Calculated properties

When orthorhombic holmium telluride Ho2Te3 in Fddd is calculated with r2SCAN+rVV10, the mass density is 7.00 g/cm³ and the E_compound − E_competing phases is -98 meV per atom.

When triclinic ordered Sr0.5Ca0.5Ta1.5Nb0.5Si4O14 in P1 is calculated with r²SCAN, the mass density is 4.04 g/cm³, the E_compound − E_competing phases is 51 meV per atom and the cohesive energy (E_coh) is 6.67 eV per atom.

When monoclinic ordered PbHf0.5Ti0.5O3 in P21/c is calculated with r²SCAN, the mass density is 9.27 g/cm³, the E_compound − E_competing phases is 30 meV per atom and the cohesive energy (E_coh) is 6.01 eV per atom.

When rhombohedral strontium cadmium silicide Sr4CdSi7 in R3 is calculated with r²SCAN, the mass density is 3.75 g/cm³, the E_compound − E_competing phases is 43 meV per atom, the cohesive energy (E_coh) is 3.80 eV per atom and the electronic DOS g(EF) is 0.04 per eV per atom.

When rhombohedral titanium cadmium carbide Ti7Cd3C4 in R-3m is calculated with r²SCAN, the mass density is 6.01 g/cm³, the E_compound − E_competing phases is 4 meV per atom, the cohesive energy (E_coh) is 5.45 eV per atom and the electronic DOS g(EF) is 0.43 per eV per atom.

When trigonal strontium hafnium vanadium oxide Sr3HfV2O9 in P-3m1 is calculated with r²SCAN, the mass density is 6.27 g/cm³, the E_compound − E_competing phases is 26 meV per atom, the cohesive energy (E_coh) is 6.33 eV per atom and the electronic DOS g(EF) is 0.16 per eV per atom.

When orthorhombic NiTaMgLiK4As4 in I222 is calculated with r²SCAN, the mass density is 4.11 g/cm³, the E_compound − E_competing phases is 49 meV per atom and the cohesive energy (E_coh) is 3.20 eV per atom.

We ran r²SCAN on tetragonal Ta2VRe2 intermetallic in P4/mmm and found that its mass density is 16.73 g/cm³, its E_compound − E_competing phases is 20 meV per atom, its cohesive energy (E_coh) is 7.48 eV per atom and its electronic DOS g(EF) is 0.28 per eV per atom.

We ran r²SCAN on cubic Li4ScZn12Al12 intermetallic in I-43m and found that its mass density is 4.40 g/cm³, its E_compound − E_competing phases is 12 meV per atom, its cohesive energy (E_coh) is 2.60 eV per atom and its electronic DOS g(EF) is 0.28 per eV per atom.

When orthorhombic tungsten cobalt boride WCoB in Pnma is calculated with GGA-PBEsol, the mass density is 14.02 g/cm³, the E_compound − E_competing phases is -56 meV per atom and the electronic DOS g(EF) is 0.21 per eV per atom. In experiments on it, the density is 13.69 g/cm³.

When ScTaNb4S18 in Pm is calculated with vdW-DF-cx, the mass density is 4.41 g/cm³, the E_compound − E_competing phases is 27 meV per atom and the electronic DOS g(EF) is 0.19 per eV per atom.

We ran r2SCAN+rVV10 on Cd2Sb2O4IBr in Pm and found that its mass density is 6.20 g/cm³, its E_compound − E_competing phases is 13 meV per atom and its cohesive energy (E_coh) is 3.53 eV per atom.

We ran GGA-PBEsol on Rh5Si3 in Pbam and found that its mass density is 9.56 g/cm³, its E_compound − E_competing phases is 17 meV per atom and its electronic DOS g(EF) is 0.55 per eV per atom. In the lab, it shows a density of 9.47 g/cm³ (Rh5Ge3 type).

When MnCrVO6 in P-421m is calculated with r2SCAN+U, the mass density is 4.89 g/cm³ and the E_compound − E_competing phases is 40 meV per atom.

We ran r²SCAN on trigonal potassium strontium phosphide K3Sr2P in P-3m1 and found that its mass density is 1.58 g/cm³, its E_compound − E_competing phases is 29 meV per atom, its cohesive energy (E_coh) is 2.09 eV per atom and its electronic DOS g(EF) is 0.51 per eV per atom.

When tetragonal Ga2BeGeN4 in I-42m is calculated with r2SCAN+rVV10, the mass density is 5.63 g/cm³, the E_compound − E_competing phases is 32 meV per atom and the cohesive energy (E_coh) is 4.89 eV per atom.